When α-quartz SiO2 (P3221) (+1.5% uniaxial strain along [0001], other dimensions held) is calculated with Tersoff (force field), the energy relative to the unstrained cell is 0.973 meV/atom and the uniaxial stress, positive in tension is 1.539 GPa.
We ran HISS on PbCdSn2Se4 (P2/m) (+1.5% uniaxial strain parallel to [100]) and found that its energy relative to the unstrained cell is 1.072 meV/atom and its uniaxial stress, positive in tension is 0.845 GPa.
We ran PET-OMat-S (machine-learned potential) on Bi2O2Se (I4/mmm) (+3% (100) biaxial strain, out-of-plane dimension fixed) and found that its energy relative to the unstrained cell is 16.18 meV/atom and its mean in-plane stress, positive in tension is 4.279 GPa.
We ran PET-OMAD-S (machine-learned potential) on MoP (P-6m2) (+3.6% shear strain between [11-20] and [0001]) and found that its energy relative to the unstrained cell is 9.130 meV/atom and its shear stress is 5.829 GPa.
We ran SCAN on wurtzite BeO (P63mc) (+1.5% biaxial strain in the (11-20) plane, other dimensions held) and found that its energy relative to the unstrained cell is 4.639 meV/atom and its mean in-plane stress, positive in tension is 8.155 GPa.
When rutile PbO2 (+1% (110) biaxial strain) is calculated with GGA-PBEsol, the energy relative to the unstrained cell is 3.101 meV/atom and the mean in-plane stress, positive in tension is 3.417 GPa.
When AgPbSeF (P4/nmm) (-1.5% (001) biaxial strain) is calculated with CHGNet 0.3.0 (machine-learned potential), the energy relative to the unstrained cell is 1.524 meV/atom and the mean in-plane stress, positive in tension is -0.762 GPa.
We ran PET-OMAD-S (machine-learned potential) on BaSrSeSO8 (P3m1) (-0.5% biaxial strain in the (10-10) plane) and found that its energy relative to the unstrained cell is -0.697 meV/atom and its mean in-plane stress, positive in tension is -0.197 GPa.
When KLi2SbS4 (I-42m) (+1.5% shear strain between [110] and [001]) is calculated with GGA-PBEsol, the energy relative to the unstrained cell is 0.241 meV/atom and the shear stress is 0.221 GPa.
When bct Si (I4/mmm) (-0.75% uniaxial strain parallel to [001]) is calculated with CHGNet 0.3.0 (machine-learned potential), the energy relative to the unstrained cell is 0.232 meV/atom and the uniaxial stress, positive in tension is -0.444 GPa.
When MgMnNi4Au2N2 (I4/mmm) (-3% (100) biaxial strain) is calculated with HSE03 (remark: not the ground state; doubtful), the energy relative to the unstrained cell is 20.01 meV/atom and the mean in-plane stress, positive in tension is -8.964 GPa.
We ran DFT-LDA on Cu3AgCl4 (I-42m) (-0.8% (001) biaxial strain) and found that its energy relative to the unstrained cell is 0.188 meV/atom and its mean in-plane stress, positive in tension is -0.191 GPa.
When Ag3PS4 (Pmn21) (+1% (100) biaxial strain) is calculated with r2SCAN+D4, the energy relative to the unstrained cell is 1.029 meV/atom and the mean in-plane stress, positive in tension is 0.769 GPa.
When Pb2O3 (P21/c) (+1% uniaxial strain parallel to [100]) is calculated with SevenNet-l3i5 (machine-learned potential), the energy relative to the unstrained cell is 0.497 meV/atom and the uniaxial stress, positive in tension is 0.977 GPa.
We ran AM05+SOC on RuAl2 (I4/mmm) (+2.25% uniaxial strain along [001], other dimensions held) and found that its energy relative to the unstrained cell is 5.730 meV/atom and its uniaxial stress, positive in tension is 5.829 GPa.
We ran vdW-DF3-opt2 on BaSi2 (P4332) (+0.5% uniaxial strain parallel to [001]) and found that its energy relative to the unstrained cell is 0.107 meV/atom and its uniaxial stress, positive in tension is 0.290 GPa.
We ran SCAN+rVV10 on Mg3N2 (P63/mmc) (+3% (0001) biaxial strain) and found that its energy relative to the unstrained cell is 19.09 meV/atom and its mean in-plane stress, positive in tension is 7.898 GPa.
When Mg2CdZnO4 (P4mm) (-3% (001) biaxial strain) is calculated with GGA-PBEsol, the energy relative to the unstrained cell is 8.473 meV/atom and the mean in-plane stress, positive in tension is -3.300 GPa.
When Sn4Ge7Si (P3m1) (-3% biaxial strain in the (0001) plane) is calculated with HSE (remark: doubtful), the energy relative to the unstrained cell is 20.23 meV/atom.
We ran r2SCAN+D3(BJ) on Rb2SrCd2S4 (C2/m) (+2% (001) biaxial strain) and found that its energy relative to the unstrained cell is 4.724 meV/atom and its mean in-plane stress, positive in tension is 1.301 GPa.
We ran GGA-PBEsol on BaPb3S4 (Cmmm) (+0.8% uniaxial strain along [010]) and found that its energy relative to the unstrained cell is 0.695 meV/atom and its uniaxial stress, positive in tension is 1.007 GPa.
We ran MACE-MPA-0 (machine-learned potential) on Mg2HfZr7Zn2 (I4mm) (+3% uniaxial strain parallel to [001]) and found that its energy relative to the unstrained cell is 1.797 meV/atom and its uniaxial stress, positive in tension is 0.963 GPa.
When InAl2NP2 (Imm2) (+1.5% (001) biaxial strain) is calculated with r²SCAN, the energy relative to the unstrained cell is 3.392 meV/atom and the mean in-plane stress, positive in tension is 1.994 GPa.
When ordered Sn0.5Ge0.5S2 (I-4) (+4.5% (100) biaxial strain) is calculated with DFT-LDA, the energy relative to the unstrained cell is 14.10 meV/atom and the mean in-plane stress, positive in tension is 2.053 GPa.